First-principles data

formula & space group & method & enthalpy of formation [eV per atom] \\
\hline
AuIrS2 & R-3m & DFT-PBEsol & -0.36 \\